Computed values

[DFT-r2SCAN] non-crystalline In–Ga–Zn oxide with [In]:[Ga]:[Zn] = 1:1:2, Zn atom (bonded to 3 O; to 4 O without the defect; 3.17 Å from the defect) at interstitial H (charge -1; as a hydroxyl; nearest metals Zn at 2.5 Å, Zn at 2.5 Å, Zn at 2.6 Å, Ga at 2.7 Å and In at 2.8 Å) (remark: such values missed their lab check; a learned potential made the glass; metals trap two of the electrons, and in HSE06 such forms are almost never as stable as charge +1; includes a lasting rearrangement of the glass): ⁶⁷Zn C_Q = -19.3 MHz, quadrupolar asymmetry parameter η_Q = 0.20
[rev-vdW-DF2] C_Se in free-standing monolayer 2H-WSe2 under 4% biaxial tensile strain (remark: not checked against measurements): formation energy when neutral (from graphite and solid Se) = 3.04 eV
[HSE06 ΔSCF on r²SCAN+rVV10 geometries] bare AlN (10-10) substrate, C atom (bonded to 2 H and C, and to Al of the surface) of intact adsorbed C2H4, adsorption density 1.08 nm⁻² (remark: not checked against measurements): C 1s CLS vs. the C site with 2 H and one C as bonded neighbors in gas-phase C2H4 = -2.95 eV
[DFT-HSE06] 4H-carborundum, vacancy–sulfur complex (V_Si–S_Si), minimum-energy geometry along the jump path (remark: a rival form or path lies close; not checked against measurements): minimum principal component of the elastic dipole tensor, charge state -2, Fermi level at the valence band maximum (positive for expansion) = -8.5 eV, intermediate principal value of the elastic dipole tensor (positive = expansive) for charge state -2, Fermi level at the VBM = -1.4 eV, maximum principal elastic dipole, charge -2, E_F − E_VBM = 0 (positive for expansion) = 4.5 eV